| compound | case | functional | remark | ionization potential (IP) [eV] |
|---|---|---|---|---|
| gallium(II) sulfide | nanosheet, +1.6% uniaxial strain along a shortest lattice vector, other dimensions held | PW91 | - | 6.2 |
| BiInSe3 | nanosheet | PBE | doubtful: the k-points may have missed a band edge, or a crossing of bands | 5.9 |
| CuBr | sheet | PBEsol+SOC | - | 5.2 |
| SnSb2S2Te2 | nanosheet, +2% biaxial strain in its plane | PBE | doubtful | 5.2 |